interstitial H near the interface of Al2O3 on cation-terminated In0.5Ga0.5As(001) (7.3 Å into the In0.5Ga0.5As from interface 1, the upper cation-terminated (001) face of In0.5Ga0.5As against Al2O3, bonded to 1 As at charge +1, bonded to 1 Ga at charge -1) was studied in HISS (remark: one site in one model; one charge is only metastable; the same calculation in HSE06 missed its lab check), where its thermodynamic charge-state transition energy (+1/0) from the valence band top of In0.5Ga0.5As equals 1.25 eV and its thermodynamic charge-state transition energy (+1/-1) from the valence band top of In0.5Ga0.5As equals 0.96 eV.
Within TASK, the arsenic vacancy with added fluorine near the interface of pseudomorphic In0.5Ga0.5As on InP(001) (at a depth of 0.8 Å in the In0.5Ga0.5As from interface 1) (remark: one site in one model; its depth differs with its charge; the same calculation in HSE06 missed its lab check) is found to have a thermodynamic charge-state transition energy (+2/0) from the valence band top of In0.5Ga0.5As of 0.12 eV.